DFT-PBEsol predicts that rock-salt CdO has a bulk modulus B of 146 GPa. When it is measured, the bulk modulus is 148 GPa (monteponite, isothermal). DFT-PBEsol predicts that trigonal ordered Sn₀.₂₅Si₀.₇₅ [P3m1] (+2% equibiaxial strain in (0001)) has a bulk modulus B of 63 GPa.